Relaxed structures from a DFT study of an ordered alloy with Mg on 1 of 16 Mo sites in Mo (Im-3m); neutral Mo15Mg cell of symmetry Pm-3m, in tension along [100]

They can include metastable forms, forms that only their symmetry keeps from distorting, and reference structures, such as a clean host or a free molecule. Many lattices were held, and may come from another functional.

The crystal with its guest (Mo15Mg), relaxed in r2SCAN with the lattice free:
{"group": "Pm-3m", "cell": {"a": 6.308}, "sites": [["Mg", "1a", 0, 0, 0], ["Mo", "1b", 0.5, 0.5, 0.5], ["Mo", "3c", 0, 0.5, 0.5], ["Mo", "3d", 0, 0, 0.5], ["Mo", "8g", 0.2532, 0.2532, 0.2532]]}

The crystal with its guest (Mo15Mg), relaxed in r2SCAN with its tensile strain held at 1% and its other strains free:
{"group": "P4/mmm", "cell": {"a": 6.292, "c": 6.371}, "sites": [["Mg", "1a", 0, 0, 0], ["Mo", "1b", 0, 0, 0.5], ["Mo", "1c", 0.5, 0.5, 0], ["Mo", "1d", 0.5, 0.5, 0.5], ["Mo", "2e", 0, 0.5, 0.5], ["Mo", "2f", 0, 0.5, 0], ["Mo", "8r", 0.2532, 0.2532, 0.2535]]}

The crystal with its guest (Mo15Mg), relaxed in r2SCAN with its tensile strain held at 2.5% and its other strains free:
{"group": "P4/mmm", "cell": {"a": 6.267, "c": 6.466}, "sites": [["Mg", "1a", 0, 0, 0], ["Mo", "1b", 0, 0, 0.5], ["Mo", "1c", 0.5, 0.5, 0], ["Mo", "1d", 0.5, 0.5, 0.5], ["Mo", "2e", 0, 0.5, 0.5], ["Mo", "2f", 0, 0.5, 0], ["Mo", "8r", 0.2531, 0.2531, 0.254]]}

The crystal with its guest (Mo15Mg), relaxed in r2SCAN with its tensile strain held at 5% and its other strains free:
{"group": "P4/mmm", "cell": {"a": 6.227, "c": 6.624}, "sites": [["Mg", "1a", 0, 0, 0], ["Mo", "1b", 0, 0, 0.5], ["Mo", "1c", 0.5, 0.5, 0], ["Mo", "1d", 0.5, 0.5, 0.5], ["Mo", "2e", 0, 0.5, 0.5], ["Mo", "2f", 0, 0.5, 0], ["Mo", "8r", 0.2528, 0.2528, 0.2549]]}

The crystal with its guest (Mo15Mg), relaxed in r2SCAN with its tensile strain held at 7.5% and its other strains free:
{"group": "P4/mmm", "cell": {"a": 6.186, "c": 6.781}, "sites": [["Mg", "1a", 0, 0, 0], ["Mo", "1b", 0, 0, 0.5], ["Mo", "1c", 0.5, 0.5, 0], ["Mo", "1d", 0.5, 0.5, 0.5], ["Mo", "2e", 0, 0.5, 0.5], ["Mo", "2f", 0, 0.5, 0], ["Mo", "8r", 0.2526, 0.2526, 0.2557]]}

The crystal with its guest (Mo15Mg), relaxed in r2SCAN with its tensile strain held at 10% and its other strains free:
{"group": "P4/mmm", "cell": {"a": 6.142, "c": 6.939}, "sites": [["Mg", "1a", 0, 0, 0], ["Mo", "1b", 0, 0, 0.5], ["Mo", "1c", 0.5, 0.5, 0], ["Mo", "1d", 0.5, 0.5, 0.5], ["Mo", "2e", 0, 0.5, 0.5], ["Mo", "2f", 0, 0.5, 0], ["Mo", "8r", 0.2523, 0.2523, 0.2563]]}

The crystal with its guest (Mo15Mg), relaxed in r2SCAN with its tensile strain held at 12.5% and its other strains free:
{"group": "P4/mmm", "cell": {"a": 6.095, "c": 7.097}, "sites": [["Mg", "1a", 0, 0, 0], ["Mo", "1b", 0, 0, 0.5], ["Mo", "1c", 0.5, 0.5, 0], ["Mo", "1d", 0.5, 0.5, 0.5], ["Mo", "2e", 0, 0.5, 0.5], ["Mo", "2f", 0, 0.5, 0], ["Mo", "8r", 0.2517, 0.2517, 0.2578]]}

The crystal with its guest (Mo15Mg), relaxed in r2SCAN with its tensile strain held at 15% and its other strains free:
{"group": "P4/mmm", "cell": {"a": 6.042, "c": 7.255}, "sites": [["Mg", "1a", 0, 0, 0], ["Mo", "1b", 0, 0, 0.5], ["Mo", "1c", 0.5, 0.5, 0], ["Mo", "1d", 0.5, 0.5, 0.5], ["Mo", "2e", 0, 0.5, 0.5], ["Mo", "2f", 0, 0.5, 0], ["Mo", "8r", 0.251, 0.251, 0.2601]]}

The crystal with its guest (Mo15Mg), relaxed in r2SCAN with its tensile strain held at 17.5% and its other strains free:
{"group": "P4/mmm", "cell": {"a": 5.982, "c": 7.412}, "sites": [["Mg", "1a", 0, 0, 0], ["Mo", "1b", 0, 0, 0.5], ["Mo", "1c", 0.5, 0.5, 0], ["Mo", "1d", 0.5, 0.5, 0.5], ["Mo", "2e", 0, 0.5, 0.5], ["Mo", "2f", 0, 0.5, 0], ["Mo", "8r", 0.2505, 0.2505, 0.2623]]}

The crystal with its guest (Mo15Mg), relaxed in r2SCAN with its tensile strain held at 13.55% and its other strains free:
{"group": "P4/mmm", "cell": {"a": 6.073, "c": 7.163}, "sites": [["Mg", "1a", 0, 0, 0], ["Mo", "1b", 0, 0, 0.5], ["Mo", "1c", 0.5, 0.5, 0], ["Mo", "1d", 0.5, 0.5, 0.5], ["Mo", "2e", 0, 0.5, 0.5], ["Mo", "2f", 0, 0.5, 0], ["Mo", "8r", 0.2513, 0.2513, 0.2589]]}

The crystal with its guest (Mo15Mg), relaxed in PBEsol with the lattice free:
{"group": "Pm-3m", "cell": {"a": 6.268}, "sites": [["Mg", "1a", 0, 0, 0], ["Mo", "1b", 0.5, 0.5, 0.5], ["Mo", "3c", 0, 0.5, 0.5], ["Mo", "3d", 0, 0, 0.5], ["Mo", "8g", 0.2532, 0.2532, 0.2532]]}

The crystal with its guest (Mo15Mg), relaxed in PBEsol with its tensile strain held at 1% and its other strains free:
{"group": "P4/mmm", "cell": {"a": 6.25, "c": 6.33}, "sites": [["Mg", "1a", 0, 0, 0], ["Mo", "1b", 0, 0, 0.5], ["Mo", "1c", 0.5, 0.5, 0], ["Mo", "1d", 0.5, 0.5, 0.5], ["Mo", "2e", 0, 0.5, 0.5], ["Mo", "2f", 0, 0.5, 0], ["Mo", "8r", 0.2532, 0.2532, 0.2535]]}

The crystal with its guest (Mo15Mg), relaxed in PBEsol with its tensile strain held at 2.5% and its other strains free:
{"group": "P4/mmm", "cell": {"a": 6.225, "c": 6.424}, "sites": [["Mg", "1a", 0, 0, 0], ["Mo", "1b", 0, 0, 0.5], ["Mo", "1c", 0.5, 0.5, 0], ["Mo", "1d", 0.5, 0.5, 0.5], ["Mo", "2e", 0, 0.5, 0.5], ["Mo", "2f", 0, 0.5, 0], ["Mo", "8r", 0.2531, 0.2531, 0.2539]]}

The crystal with its guest (Mo15Mg), relaxed in PBEsol with its tensile strain held at 5% and its other strains free:
{"group": "P4/mmm", "cell": {"a": 6.184, "c": 6.581}, "sites": [["Mg", "1a", 0, 0, 0], ["Mo", "1b", 0, 0, 0.5], ["Mo", "1c", 0.5, 0.5, 0], ["Mo", "1d", 0.5, 0.5, 0.5], ["Mo", "2e", 0, 0.5, 0.5], ["Mo", "2f", 0, 0.5, 0], ["Mo", "8r", 0.2528, 0.2528, 0.2548]]}

The crystal with its guest (Mo15Mg), relaxed in PBEsol with its tensile strain held at 7.5% and its other strains free:
{"group": "P4/mmm", "cell": {"a": 6.142, "c": 6.738}, "sites": [["Mg", "1a", 0, 0, 0], ["Mo", "1b", 0, 0, 0.5], ["Mo", "1c", 0.5, 0.5, 0], ["Mo", "1d", 0.5, 0.5, 0.5], ["Mo", "2e", 0, 0.5, 0.5], ["Mo", "2f", 0, 0.5, 0], ["Mo", "8r", 0.2526, 0.2526, 0.2555]]}

The crystal with its guest (Mo15Mg), relaxed in PBEsol with its tensile strain held at 10% and its other strains free:
{"group": "P4/mmm", "cell": {"a": 6.098, "c": 6.894}, "sites": [["Mg", "1a", 0, 0, 0], ["Mo", "1b", 0, 0, 0.5], ["Mo", "1c", 0.5, 0.5, 0], ["Mo", "1d", 0.5, 0.5, 0.5], ["Mo", "2e", 0, 0.5, 0.5], ["Mo", "2f", 0, 0.5, 0], ["Mo", "8r", 0.2523, 0.2523, 0.2563]]}

The crystal with its guest (Mo15Mg), relaxed in PBEsol with its tensile strain held at 15% and its other strains free:
{"group": "P4/mmm", "cell": {"a": 5.992, "c": 7.208}, "sites": [["Mg", "1a", 0, 0, 0], ["Mo", "1b", 0, 0, 0.5], ["Mo", "1c", 0.5, 0.5, 0], ["Mo", "1d", 0.5, 0.5, 0.5], ["Mo", "2e", 0, 0.5, 0.5], ["Mo", "2f", 0, 0.5, 0], ["Mo", "8r", 0.2511, 0.2511, 0.2601]]}

The crystal with its guest (Mo15Mg), relaxed in PBEsol with its tensile strain held at 12.5% and its other strains free:
{"group": "P4/mmm", "cell": {"a": 6.048, "c": 7.051}, "sites": [["Mg", "1a", 0, 0, 0], ["Mo", "1b", 0, 0, 0.5], ["Mo", "1c", 0.5, 0.5, 0], ["Mo", "1d", 0.5, 0.5, 0.5], ["Mo", "2e", 0, 0.5, 0.5], ["Mo", "2f", 0, 0.5, 0], ["Mo", "8r", 0.2516, 0.2516, 0.2581]]}

The crystal with its guest (Mo15Mg), relaxed in RPBE with the lattice free:
{"group": "Pm-3m", "cell": {"a": 6.36}, "sites": [["Mg", "1a", 0, 0, 0], ["Mo", "1b", 0.5, 0.5, 0.5], ["Mo", "3c", 0, 0.5, 0.5], ["Mo", "3d", 0, 0, 0.5], ["Mo", "8g", 0.2534, 0.2534, 0.2534]]}

The crystal with its guest (Mo15Mg), relaxed in RPBE with its tensile strain held at 1% and its other strains free:
{"group": "P4/mmm", "cell": {"a": 6.343, "c": 6.424}, "sites": [["Mg", "1a", 0, 0, 0], ["Mo", "1b", 0, 0, 0.5], ["Mo", "1c", 0.5, 0.5, 0], ["Mo", "1d", 0.5, 0.5, 0.5], ["Mo", "2e", 0, 0.5, 0.5], ["Mo", "2f", 0, 0.5, 0], ["Mo", "8r", 0.2534, 0.2534, 0.2537]]}

The crystal with its guest (Mo15Mg), relaxed in RPBE with its tensile strain held at 2.5% and its other strains free:
{"group": "P4/mmm", "cell": {"a": 6.318, "c": 6.519}, "sites": [["Mg", "1a", 0, 0, 0], ["Mo", "1b", 0, 0, 0.5], ["Mo", "1c", 0.5, 0.5, 0], ["Mo", "1d", 0.5, 0.5, 0.5], ["Mo", "2e", 0, 0.5, 0.5], ["Mo", "2f", 0, 0.5, 0], ["Mo", "8r", 0.2532, 0.2532, 0.2542]]}

The crystal with its guest (Mo15Mg), relaxed in RPBE with its tensile strain held at 5% and its other strains free:
{"group": "P4/mmm", "cell": {"a": 6.277, "c": 6.678}, "sites": [["Mg", "1a", 0, 0, 0], ["Mo", "1b", 0, 0, 0.5], ["Mo", "1c", 0.5, 0.5, 0], ["Mo", "1d", 0.5, 0.5, 0.5], ["Mo", "2e", 0, 0.5, 0.5], ["Mo", "2f", 0, 0.5, 0], ["Mo", "8r", 0.253, 0.253, 0.255]]}

The crystal with its guest (Mo15Mg), relaxed in RPBE with its tensile strain held at 7.5% and its other strains free:
{"group": "P4/mmm", "cell": {"a": 6.235, "c": 6.837}, "sites": [["Mg", "1a", 0, 0, 0], ["Mo", "1b", 0, 0, 0.5], ["Mo", "1c", 0.5, 0.5, 0], ["Mo", "1d", 0.5, 0.5, 0.5], ["Mo", "2e", 0, 0.5, 0.5], ["Mo", "2f", 0, 0.5, 0], ["Mo", "8r", 0.2527, 0.2527, 0.2559]]}

The crystal with its guest (Mo15Mg), relaxed in RPBE with its tensile strain held at 10% and its other strains free:
{"group": "P4/mmm", "cell": {"a": 6.191, "c": 6.996}, "sites": [["Mg", "1a", 0, 0, 0], ["Mo", "1b", 0, 0, 0.5], ["Mo", "1c", 0.5, 0.5, 0], ["Mo", "1d", 0.5, 0.5, 0.5], ["Mo", "2e", 0, 0.5, 0.5], ["Mo", "2f", 0, 0.5, 0], ["Mo", "8r", 0.2523, 0.2523, 0.2567]]}

The crystal with its guest (Mo15Mg), relaxed in RPBE with its tensile strain held at 15% and its other strains free:
{"group": "P4/mmm", "cell": {"a": 6.086, "c": 7.314}, "sites": [["Mg", "1a", 0, 0, 0], ["Mo", "1b", 0, 0, 0.5], ["Mo", "1c", 0.5, 0.5, 0], ["Mo", "1d", 0.5, 0.5, 0.5], ["Mo", "2e", 0, 0.5, 0.5], ["Mo", "2f", 0, 0.5, 0], ["Mo", "8r", 0.2509, 0.2509, 0.2608]]}

The crystal with its guest (Mo15Mg), relaxed in RPBE with its tensile strain held at 12.5% and its other strains free:
{"group": "P4/mmm", "cell": {"a": 6.141, "c": 7.155}, "sites": [["Mg", "1a", 0, 0, 0], ["Mo", "1b", 0, 0, 0.5], ["Mo", "1c", 0.5, 0.5, 0], ["Mo", "1d", 0.5, 0.5, 0.5], ["Mo", "2e", 0, 0.5, 0.5], ["Mo", "2f", 0, 0.5, 0], ["Mo", "8r", 0.2517, 0.2517, 0.2586]]}
